{"formula": "KInSbH", "sg": "R3m", "case": "neutral point defect V_K, supercell size: 52 atoms, reference: pure elements", "xc": "MACE-MPA-0+D3(BJ) (machine-learned potential)", "E_form [eV]": 1.70}
{"formula": "La4PdNi(101) surface", "sg": "P4/mcc", "case": "7.1 Å thick", "xc": "PBEsol", "calculated bandgap energy [eV]": 0.00}
{"formula": "AgAl6", "sg": "R-3m", "case": "point defect Li_Ag, on 1 of 4 sublattice sites", "xc": "LDA", "remark": "doubtful: it includes the strain energy of another functional's geometry", "substitution energy E_sub [eV]": -0.38}
{"formula": "ordered HgSe0.4Te0.6(100) surface", "sg": "I-4m2", "case": "6.8 Å thick", "xc": "r2SCAN", "average nearest-neighbour interatomic distance [Å]": 2.713, "z_max − z_min of the slab's atomic positions [Å]": 5.090, "minimum distance between any two atoms [Å]": 2.636}